Within r2SCAN meta-GGA, MgAgAlSe3 (Cc, no. 9) is found to have a configurational energy relative to the ordered Cm structure containing 71% unlike pairs of -9.140 meV atom⁻¹.

Within HSE06 hybrid DFT, AgCdGaTe3 (Cc) is found to have a configurational energy relative to the ordered Cm structure containing 71% unlike pairs of -0.716 meV atom⁻¹.

Within DFT-LDA, CuGeSiP3 (Cm, no. 8) (ordered Cm structure with 57% unlike-atom pairs) (remark: doubtful: it includes the strain energy of another functional's geometry) is found to have a configurational energy relative to the ordered Cm structure containing 71% unlike pairs of 42.14 meV atom⁻¹.